Computed values

Crystal, Symmetry, System, Theory, Remark, Result
YAl3O6, R3, -, SCAN, -, mean electron mass 0.47 electron masses
WSeTe, P6_3mc, -1.5% biaxial strain in the (0001) plane, PBE+D3(BJ), -, "energy relative to the unstrained cell 6.193 meV/atom; mean in-plane stress, positive in tension -3.100 GPa"
GaAlPSb, Pmm2, -, PW91, -, shear modulus (Hill average) 36.83 GPa; Young's modulus (Hill average) 92.11 GPa
NaLiNb2O6, R3, -, GGA-PBEsol, -, calculated smallest direct gap 3.242 eV
Al2PAs, R3m, +0.75% biaxial strain in the (0001) plane, GGA-PBE, -, calculated band gap 1.46 eV
Lu2FeGa3, P6_3/mmc, -, GGA-PBE, -, volume 18.6 Å³ per atom
SnGeSi2O8, Imm2, +2% biaxial strain in the (010) plane, rigid-ion Morse (force field), -, volume 9.8 Å³ per atom
Mg2SbCl, R3m, -, GGA-PBEsol, doubtful: the cell is unstable against strain in DFT, elastic constant C11 59.59 GPa; elastic constant C12 43.36 GPa; elastic constant C13 15.49 GPa; elastic constant C33 32.93 GPa; elastic constant C44 5.97 GPa